Computed values

PtNi3Si4 [No. 146], substitutional Ge impurity at the Si site (next to 6 Ni, 1 Pt and 6 Si), dopant: Ge, 12.5% by DFT (LDA) => lattice parameter along the a axis 6.508 Å, length of lattice vector c 7.861 Å, ⟨d⟩ from the doped site to its 13 NNs 2.697 Å, atomic volume change ΔΩ/Ω_0 1.526 %